Computed values

Compound	Symmetry	Case	Method	Remark	Result
ScAuZn₂	#225	-	vdW-DF3-opt1	-	average DOS within approximately ±0.2 eV of the Fermi level 0.308 states/eV per atom; mean magnitude of the group velocity on the Fermi surface 6.581 10⁵ m/s
A15 V3Ge	Pm-3n	-1% uniaxial strain along [001]	DFT-PBEsol	-	average DOS within approximately ±0.2 eV of the Fermi level 1.507 states/eV per atom; energy relative to the unstrained structure -0.268 meV/atom; uniaxial tensile stress (negative in compression) -1.001 GPa
La₄Pd₂Zn₂BC	#139	+2.4% uniaxial strain along [100], other dimensions held	DFT-PBEsol	-	average DOS within approximately ±0.2 eV of the Fermi level 0.672 states/eV per atom; energy relative to the unstrained structure 3.884 meV/atom; uniaxial tensile stress (negative in compression) 2.275 GPa
IrCuZnSn	#119	-	DFT (LDA)	-	average DOS within approximately ±0.2 eV of the Fermi level 0.383 states/eV per atom; mean magnitude of the group velocity on the Fermi surface 4.707 10⁵ m/s
MgNb₂Ni₃	#123	+1.6% biaxial strain in the (001) plane, other dimensions held	MGGAC	-	average DOS within approximately ±0.2 eV of the Fermi level 0.746 states/eV per atom
Ti4C2SbTe	P-6m2	-	DFT-r2SCAN	doubtful: the average over energy may be far from the value at the Fermi level itself, and can even change the other way	average DOS within approximately ±0.2 eV of the Fermi level 0.547 states/eV per atom
In₄AsP₃	#221	-	r2SCAN+D3(BJ)	-	average DOS within approximately ±0.2 eV of the Fermi level 0.572 states/eV per atom
LaNiZn₄	#187	-	OFR2	-	average DOS within approximately ±0.2 eV of the Fermi level 0.587 states/eV per atom
Cr₃FeAl₄	#123	-	PBEsol+SOC	not the ground state	average DOS within approximately ±0.2 eV of the Fermi level 0.790 states/eV per atom; maximum atom-resolved spin moment 2.431 μ_B; largest orbital moment magnitude on any atom 0.029 μ_B
BaCa₂Y	#123	-	HSE03	-	average DOS within approximately ±0.2 eV of the Fermi level 1.232 states/eV per atom; mean magnitude of the group velocity on the Fermi surface 1.631 10⁵ m/s
Ta4ON	I-4m2	-	MS0	-	average DOS within approximately ±0.2 eV of the Fermi level 0.395 states/eV per atom
Y₂ZnSi	#38	on the lattice of Y2ZnAl	rev-vdW-DF2	-	average DOS within approximately ±0.2 eV of the Fermi level 1.148 states/eV per atom; mean magnitude of the group velocity on the Fermi surface 2.402 10⁵ m/s
Mg₂HfZrRh₄	#123	-	DFT-PBEsol	-	average DOS within approximately ±0.2 eV of the Fermi level 0.274 states/eV per atom; Voigt–Reuss–Hill shear modulus 70.18 GPa; polycrystalline Young's modulus (Hill) 185.0 GPa; elastic stiffness c11 267.0 GPa; elastic stiffness c12 108.4 GPa; elastic stiffness c13 131.2 GPa
ReB	#62	-	optB88-vdW	-	average DOS within approximately ±0.2 eV of the Fermi level 0.503 states/eV per atom
HfCu	#129	-	DFT (LDA)	-	average DOS within approximately ±0.2 eV of the Fermi level 0.540 states/eV per atom; mean magnitude of the group velocity on the Fermi surface 4.850 10⁵ m/s
HfTaMoRu	#99	-	TPSS	-	average DOS within approximately ±0.2 eV of the Fermi level 0.745 states/eV per atom; mean magnitude of the group velocity on the Fermi surface 3.977 10⁵ m/s
BaNi₂Al₂	#12	on the lattice of BaNi2Ga2	rSCAN	-	average DOS within approximately ±0.2 eV of the Fermi level 0.616 states/eV per atom
ScO2	P-1	+1% uniaxial strain along [001]	r2SCAN+D3(BJ)	-	average DOS within approximately ±0.2 eV of the Fermi level 0.309 states/eV per atom; energy relative to the unstrained structure 0.468 meV/atom; uniaxial tensile stress (negative in compression) 1.420 GPa
Ta₂WB₄	#71	-	DFT-r2SCAN	-	average DOS within approximately ±0.2 eV of the Fermi level 0.292 states/eV per atom
Ta₂SiB	#194	on the lattice of Ta2GaB	HISS+SOC	-	average DOS within approximately ±0.2 eV of the Fermi level 0.209 states/eV per atom
CdAlB₄	#71	on the lattice of MgAlB4	DFT-HSE06	-	average DOS within approximately ±0.2 eV of the Fermi level 0.107 states/eV per atom
TaSe₂	#166	-0.75% uniaxial strain along [11-20]	rSCAN	-	average DOS within approximately ±0.2 eV of the Fermi level 0.521 states/eV per atom; mean magnitude of the group velocity on the Fermi surface 5.139 10⁵ m/s
Y2C electride	R-3m	+1.6% biaxial strain in the (0001) plane, other dimensions held	optB88-vdW	-	average DOS within approximately ±0.2 eV of the Fermi level 0.951 states/eV per atom; mean magnitude of the group velocity on the Fermi surface 2.031 10⁵ m/s; energy relative to the unstrained structure 6.814 meV/atom; direction-averaged in-plane stress σip (positive for tension) 2.973 GPa
Ta₂Co₃Cu	#166	+4.5% shear strain between [0001] and [1-100]	DFT-HSE06	-	average DOS within approximately ±0.2 eV of the Fermi level 0.367 states/eV per atom; energy relative to the unstrained structure 9.170 meV/atom; shear stress component 5.170 GPa